DFT results

| Crystal | Space group | Case | Method | Remark | Result |
|---|---|---|---|---|---|
| AgInCuSn | Pm | biaxial ε∥ = -1.2%, (001) plane | GGA-PBEsol | doubtful | mean in-plane stress, positive in tension -1.057 GPa |
| K4ZnCSe | R3m | - | LDA | doubtful: it includes the strain energy of another functional's geometry | formation energy 0.03 eV/atom |
| ZnGeH6 | Imma | - | PET-OMat-S (machine-learned potential) | - | shear modulus (Hill average) 17.80 GPa; Young's modulus (Hill average) 43.79 GPa; Poisson's ratio (Hill average) 0.230; longitudinal speed of sound in a polycrystal 4.665 km/s; transverse speed of sound in a polycrystal 2.763 km/s; elastic Debye temperature 389.2 K |
| ordered PbS0.4Se0.6 | R-3m | uniaxial strain ε = +1.5% along [11-20] | GGA-PBE | - | lattice constant c 52.82 Å; density 7.656 g/cm³; mean distance to the nearest neighbour 3.053 Å; shortest distance from Pb to its first shell of neighbours 3.010 Å; longest distance from Pb to its first shell of neighbours 3.107 Å; mean transverse strain -0.456 % |